When the (100) surface of Ca6Sn2O (space group Fm-3m) is calculated with r2SCAN meta-GGA (remark: may be polar), the surface energy is 0.90 J/m2.
When Bi$_4$Y$_4$CaTe (space group #139) is calculated with r2SCAN meta-GGA, the magnetic moment is 0.00 μB/atom.
We ran r2SCAN meta-GGA on the (2 2 1) surface plane of Os$_3$FeNb$_4$Sb$_4$ (space group #215) (ISPIN = 1) (remark: may be polar) and found that its surface energy is 2.12 J/m2.
When TlNi$_2$GeO$_7$As (space group #148) is calculated with r2SCAN+U+rVV10, the calculated band gap is 3.59 eV.